Calculated properties

low quartz (SiO2), silver in an interstitial position (Ag_i), charge 0, spin 1/2, about C2 symmetry; PBEsol on HSE06 geometries (remark: this charge is never the stable one); net spin magnetization summed over all Ag sites 0.35 electrons; net spin magnetization summed over all O sites 0.49 electrons; net spin magnetization summed over all Si sites 0.16 electrons